Calculated properties

- W-doped anatase TiO2 (2 W on Ti sites and 1 Ti vacancy per 8 formula units), lowest arrangement found, stress-free, space group P2, the ideal anatase cell's axes a ≤ b: PBEsol on r2SCAN+rVV10 geometries (remark: not checked against measurements) avg. W Born effective charge (BEC, aa component) 7.52 e, mean tungsten dynamical effective charge along the b axis 7.52 e, average dynamical effective charge of tungsten in the c direction 6.55 e, avg. Ti Born effective charge (BEC, aa component) 6.07 e, mean titanium dynamical effective charge along the b axis 6.07 e, average dynamical effective charge of titanium in the c direction 5.31 e